Calculated properties

Q: What does HSE give for trigonal Ge2Sb2Te5?
A: The calculated minimum direct energy gap is 0.66 eV.
In the lab, Ge2Sb2Te5 (P-3m1) shows an optical gap of 0.5 eV (hexagonal).

Q: What does HSE give for Na2Zn3Te4 in Ibam?
A: The calculated minimum direct energy gap is 1.86 eV.

Task: estimate the HSE result for CsPaSe3 in No. 63.
Answer: calculated minimum direct energy gap 2.06 eV

Q: What does HSE give for hexagonal K3Bi in No. 194?
A: The calculated minimum direct energy gap is 0.54 eV.

Task: estimate the r²SCAN+U result for CaMn2F10 in No. 5.
Answer: calculated minimum direct energy gap 2.42 eV

Task: estimate the r²SCAN+rVV10 result for ScOBr in Pmmn.
Answer: calculated minimum direct energy gap 3.85 eV

Task: estimate the HSE result for AuO(OH) in No. 31.
Answer: calculated minimum direct energy gap 3.76 eV, ρ_calc 7.43 g/cm³ and energy above the convex hull of competing phases 68 meV/atom

Q: What does HSE give for CsNa2TaS4 in No. 40?
A: The calculated minimum direct energy gap is 3.83 eV.

Task: estimate the r²SCAN+U result for KLaBiFeO6 in No. 12.
Answer: calculated minimum direct energy gap 0.98 eV

Q: What does HSE give for SrBeC4 in No. 155?
A: The calculated minimum direct energy gap is 4.67 eV.

Q: What does HSE give for CsCuAu2S2 in Cmcm?
A: The calculated minimum direct energy gap is 3.03 eV.

Q: What does HSE give for RbAgPd2O4 in No. 139?
A: The calculated minimum direct energy gap is 0.37 eV.